DFT results

1. monoclinic hafnium dioxide, W_Hf–Oᵢ complex, charge +1, spin 1/2, about C1 symmetry, nucleus: Hf with 7 O at 2.05 to 2.27 Å, 3.05 Å from the atom with the most spin: HSE06 (remark: this charge is never the stable one; the isotropic part lacks core polarization) isotropic ¹⁷⁷Hf hyperfine coupling a -10.7 MHz, axial ¹⁷⁷Hf hyperfine coupling b (A∥ = a + 2b) -0.36 MHz